DFT results

1. Ge<sub>2</sub>SiN<sub>4</sub> (Cc, no. 9), neutral missing N atom (V<sub>N</sub>) (site 4 of 4), cell size N<sub>atoms</sub> = 28: r2SCAN+D3(BJ) M<sub>tot</sub> per cell 1 μB, maximum local spin moment 0.101 μB